crystal, space group, system, method, remark, result
tetragonal PbPd2Sc2, "P4/mbm, No. 127", +3% biaxial strain in the (110) plane, HSE03, doubtful, E(ε) − E(0) 14.59 meV per atom
In2TeSe, P3m1, -, vdW-DF, -, enthalpy of formation -0.48 eV/atom